Calculated properties

At the r2SCAN+rVV10 shifted to the HSE06 gap level, Sr4SbSe2Cl (space group I4/mmm) shows a refractive index at long wavelengths of 2.35, an electronic permittivity of 5.52, a refractive index at 589 nm of 2.69, a birefringence at long wavelengths of 0.049, a birefringence at 589 nm of 0.050 and an onset of direct absorption at 1 per μm of 1.77 eV.
At the r2SCAN shifted to the HSE06 gap level, AlGaZnSe4 (space group I-4) shows a refractive index at long wavelengths of 2.47, an electronic permittivity of 6.11, a refractive index at 589 nm of 2.63, a birefringence at long wavelengths of 0.000, a birefringence at 589 nm of 0.003 and a Abbe number of 12.
At the r2SCAN+U shifted to the HSE06 gap level, LiTl2MnF6 (space group I4/mmm) shows a refractive index at long wavelengths of 1.79, an electronic permittivity of 3.20, a refractive index at 589 nm of 1.82, a birefringence at long wavelengths of 0.069, a birefringence at 589 nm of 0.077 and a Abbe number of 29.
At the r2SCAN+rVV10 shifted to the HSE06 gap level, ordered Cs0.375Rb0.5Na0.125Br (space group R-3m) shows a refractive index at long wavelengths of 1.62, an electronic permittivity of 2.62, a refractive index at 589 nm of 1.64, a birefringence at long wavelengths of 0.000, a birefringence at 589 nm of 0.000 and a Abbe number of 37.
According to r2SCAN+U shifted to the HSE06 gap, Mn3Rb2O4 (space group C2/c) has a refractive index at long wavelengths of 1.89, an electronic permittivity of 3.56, a refractive index at 589 nm of 1.97, a birefringence at long wavelengths of 0.027, a birefringence at 589 nm of 0.019 and an onset of direct absorption at 1 per μm of 2.38 eV.
At the r2SCAN+U+rVV10 shifted to the HSE06 gap level, BaNiCl5 (space group Immm) shows a refractive index at long wavelengths of 2.21, an electronic permittivity of 4.88, a refractive index at 589 nm of 2.45, a birefringence at long wavelengths of 0.369, a birefringence at 589 nm of 0.939 and an onset of direct absorption at 1 per μm of 1.70 eV.
At the r2SCAN+rVV10 shifted to the HSE06 gap level, UAgBr6 (space group C2) shows a refractive index at long wavelengths of 2.18, an electronic permittivity of 4.77, a refractive index at 589 nm of 2.50, a birefringence at long wavelengths of 0.084, a birefringence at 589 nm of 0.232 and an onset of direct absorption at 1 per μm of 2.33 eV.
At the r2SCAN+rVV10 shifted to the HSE06 gap level, AuRbGeSe3 (space group C2/m) shows a refractive index at long wavelengths of 2.40, an electronic permittivity of 5.76, a refractive index at 589 nm of 2.62, a birefringence at long wavelengths of 0.213, a birefringence at 589 nm of 0.343 and an onset of direct absorption at 1 per μm of 1.90 eV.